Calculated properties

- OsSbS [P2_1/c], (0 0 1) slab, 5.8 Å slab: PBEsol surface energy σ 1.34 J m⁻²
- orthorhombic tridymite (silica) [C222_1], (1 1 0) slab, 13.2 Å slab: LDA (remark: doubtful: it includes the strain energy of another functional's geometry) surface energy σ 1.95 J m⁻² [measured: SiO2 (phase not stated): mean surface energy 0.307 J/m² (silica)]
- BaPb [Cmcm], (1 0 0) slab, 5.3 Å slab: PBE surface energy σ 0.57 J m⁻²
- tetragonal zirconia, (1 0 0) slab, 9.1 Å slab: rigid-ion Morse (force field) (remark: doubtful) surface energy σ 2.47 J m⁻² [measured: ZrO2 (tetragonal, P42/nmc): mean surface energy 0.9 J/m² (powder, nanostructure, surface enthalpy, nanocrystalline, area from XRD crystallite size, oxide melt solution calorimetry)]
- NbSiC2 [P3m1], (11-20) slab, 9.7 Å slab: SevenNet-l3i5 (machine-learned potential) surface energy σ 1.54 J m⁻²
- B2 PdAl [Pm-3m], (1 1 0) slab, 10.8 Å slab: SevenNet-0 (machine-learned potential) surface energy σ 0.98 J m⁻²
- NiAl (nickel monoaluminide) [R-3m], (10-10) slab, 3.9 Å slab: MACE-MPA-0 (machine-learned potential) surface energy σ 1.62 J m⁻²
- tetragonal Fe2B [I4/mcm], (101) surface, 8.0 Å film: MACE-MPA-0 (machine-learned potential) surface energy σ 2.74 J m⁻²
- Sn2GeSiO8 [Cmm2], (010) surface, 9.6 Å film: rigid-ion Morse (force field) surface energy σ 1.84 J m⁻²
- FeNiB [Ima2], (0 1 0) slab, 7.5 Å slab: vdW-DF-cx (remark: doubtful: it includes the strain energy of another functional's geometry) surface energy σ 3.50 J m⁻²
- FeNiB2 [Pmn2_1], (0 1 0) slab, 10.2 Å slab: PBEsol (remark: doubtful) surface energy σ 2.82 J m⁻²
- W (tungsten), (3 1 1) slab, 4.8 Å slab: PBE surface energy σ 3.60 J m⁻² [measured: W (Im-3m): mean surface energy 2.9 J/m² (crystal-vapor)]
- AlAs (aluminum arsenide), (1 1 0) slab, 18.1 Å slab: WC (remark: doubtful: it includes the strain energy of another functional's geometry) surface energy σ 0.85 J m⁻²
- CuPt-ordered Ga0.5Al0.5As, (11-20) slab, 6.0 Å slab: PET-OMAD-S (machine-learned potential) surface energy σ 0.74 J m⁻²
- ordered Ga0.4Al0.6Sb [R3m], (11-20) slab, 4.4 Å slab: PBE surface energy σ 0.41 J m⁻²
- TaWMo [Fmm2], (1 0 0) slab, 4.7 Å slab: EAM (force field) surface energy σ 2.62 J m⁻²
- marcasite-type osmium diphosphide [Pnnm], (0 1 0) slab, 14.7 Å slab: r2SCAN surface energy σ 2.02 J m⁻²
- SrGaAl2As [P3m1], (11-20) slab, 4.2 Å slab: SevenNet-l3i5 (machine-learned potential) surface energy σ 0.52 J m⁻²
- AuAg3 [R-3m], (11-20) slab, 5.8 Å slab: PBEsol surface energy σ 1.21 J m⁻²
- C49 zirconium disilicide, (1 1 0) slab, 7.1 Å slab: LDA (remark: doubtful: it includes the strain energy of another functional's geometry) surface energy σ 2.17 J m⁻²
- PbSnS2 [C2/m], (100) surface, 8.2 Å film: PBE surface energy σ 0.21 J m⁻²
- B1 zinc oxide, (1 1 0) slab, 10.7 Å slab: BLYP (remark: doubtful: it includes the strain energy of another functional's geometry) surface energy σ 1.12 J m⁻²
- matlockite-type BaFCl [P4/nmm], (1 0 0) slab, 8.7 Å slab: r2SCAN surface energy σ 0.48 J m⁻²
- alpha-KHF2 [I4/mcm], (100) surface, 10.9 Å film: PET-OMAD-S (machine-learned potential) surface energy σ 0.21 J m⁻²
- TiSiC2 [R3m], (11-20) slab, 7.9 Å slab: PBEsol surface energy σ 2.12 J m⁻²
- InGaAlP3 [P3m1], (11-20) slab, 4.0 Å slab: r2SCAN (remark: doubtful: it includes the strain energy of another functional's geometry) surface energy σ 0.67 J m⁻²
- rock-salt PbSe [Fm-3m], (001) surface, 9.3 Å film: r2SCAN surface energy σ 0.28 J m⁻²
- GaAl4P3As2 [Imm2], (1 0 0) slab, 4.0 Å slab: revPBE (remark: doubtful: it includes the strain energy of another functional's geometry) surface energy σ 0.54 J m⁻²
- CuInTe2 (copper indium telluride) [I-42d], (1 1 0) slab, 6.7 Å slab: PBE surface energy σ 0.27 J m⁻²
- KFe2As2 [I4/mmm], (101) surface, 3.6 Å film: PBE surface energy σ 0.79 J m⁻²
- TaNb2P3 [P-6m2], (11-20) slab, 10.0 Å slab: SevenNet-0 (machine-learned potential) surface energy σ 1.84 J m⁻²
- GeSiCSn [P3m1], (11-20) slab, 5.6 Å slab: PBEsol surface energy σ 1.07 J m⁻²